Q: What does PBEsol ΔSCF on r²SCAN+rVV10 geometries give for a surface Ti atom (bonded to H and 5 N; 0.1 Å below the adsorbate-free surface's top heavy atom; one of 2 alike) beside intact adsorbed SiH4 on bare TiN(100) (coverage 0.86 per nm²) (remark: its lab check passed, but had no case like this)?
A: The core-level Ti 2p3/2 binding-energy shift (relative to the substrate's own line) is 0.05 eV.

Q: What does RPBE ΔSCF on r²SCAN+rVV10 geometries give for a surface Ti atom (bonded to 8 Si, and to Cl of the adsorbate; 0.1 Å above the adsorbate-free surface's top heavy atom) beside reacted Si2Cl6 (split into Cl2Si2 (on Si and Ti), 3 × Cl (on Ti) and Cl (on Si and Ti)) on bare (001) surface of C54-TiSi2 (coverage 0.64 × 10¹⁴ cm⁻²) (remark: its lab check passed, but had no case like this; the thin slab distorts; the surface is metastable, as it has a lower form; other products may be lower)?
A: The core-level Ti 2p3/2 binding-energy shift (relative to the substrate's own line) is 0.77 eV.